DFT results

| Formula | Symmetry | Case | Functional | Remark | Complex binding energy (C_O^{••••••} + In_Hf′ → (C_O-In_Hf)^{•••••}, energy cost of separating the pair) [eV] |
|---|---|---|---|---|---|
| monoclinic HfO2 | P21/c | C on O's site next to In on Hf's site | r²SCAN | the host may rearrange around C_O–In_Hf(+5); the host may rearrange around C_O(+6); C_O(+6) may not be converged | 1.89 |